At the r2SCAN+rVV10 level, the (103) PdLaSb2 surface (P4/nmm, no. 129) shows a work function of 4.02 eV.

According to r2SCAN, Ga3LaCaO7 (Cmm2, no. 35) has a mean atomic volume of 13.9 Å³ per atom.

At the r2SCAN+rVV10 level, Cd5Te4S (R3m) shows a hydrogenic donor ionization energy ED of 13.9 meV, a hydrogenic donor radius of 48.7 Å and a static permittivity εs in the screened Coulomb potential of a point charge of 10.7.

According to HSE06, Mo12Zn11PbO48 (C2, no. 5) has a calculated electronic band gap of 3.63 eV.

At the r2SCAN+rVV10 level, Mn4SbAs3 (P-6m2) shows a mean atomic volume of 18.1 Å³ per atom.

At the r2SCAN level, Ni4Sc5Ge6 (Immm, no. 71) shows an incompressibility of 121 GPa.

According to r2SCAN+rVV10, Ce2NiRh3 (R-3m) has a mean atomic volume of 16.8 Å³ per atom.

According to r2SCAN, the (110) surface of Sc2Ir5GeB2 (P4/mbm) has a work function of 4.48 eV.

At the r2SCAN level, the (10-12) surface of breithauptite (NiSb) (P63/mmc) (no spin) shows a γ_surf of 0.99 J m-2.

At the r2SCAN level, Hf2ZrN (Cmmm) shows a density of 10.87 g/cm^3, a formation energy ΔEcp relative to the most competing phases of 6 meV atom⁻¹, a cohesive energy of 6.84 eV atom⁻¹ and a density of states at the Fermi level of 0.40 per eV per atom.

At the the study of doping limits (r2SCAN, against HSE06's band edges) level, Ba3Mo2O9 (R-3c) shows a Fermi-level limit for hole doping, measured upward from the top of the valence band of 1.40 eV and an EC − EF at the n-type doping limit of -0.31 eV.

According to r2SCAN, TiZr5N6 (C2/m, no. 12) (remark: 100% if the elements aren't told apart) has an area fraction of the dominant facet family in the Wulff shape of 67 %.